First-principles data

| crystal | space group | functional | permittivity at 633 nm (ε1) | permittivity at 633 nm (ε2) |
|---|---|---|---|---|
| CuHfPt | Cmcm, #63 | r²SCAN | -2.9 | 14 |
| PSc₆Se₂Te₃ | C2/m, #12 | r²SCAN | 1.1 | 7.0 |
| Ge₂La₅P₂ | Cmce, #64 | r2SCAN+rVV10 | 5.5 | 13 |
| BaGeIrZn₂ | P4/mmm, #123 | r²SCAN | 8.0 | 10 |
| AuPdS₂ | R3̄m, #166 | r²SCAN | 4.3 | 15 |
| MoNbRuV | F4̄3m, #216 | r²SCAN | -1.9 | 34 |
| AgCa₂Si₃ | Fddd, #70 | r²SCAN | 14 | 11 |
| Ir₃PdSn₄ | P2/m, #10 | r²SCAN | -7.5 | 17 |
| HgO₂Rb₆ | P3̄1m, #162 | r2SCAN+rVV10 | 0.78 | 2.2 |
| InPdY | Pnma, #62 | r²SCAN | -3.2 | 19 |
| Co₂LaTi₂ | I4/mmm, #139 | r²SCAN | 2.4 | 26 |
| O₂RhSr | Cmcm, #63 | r²SCAN | 2.6 | 1.0 |